Computed values

DFT-LDA run on Au1 P1 Sr2 (space group No. 225) finished: volume per atom = 24 Å³/atom
r2SCAN meta-GGA run on K2 S1 Se1 (space group No. 186) finished: volume per atom = 32 Å³/atom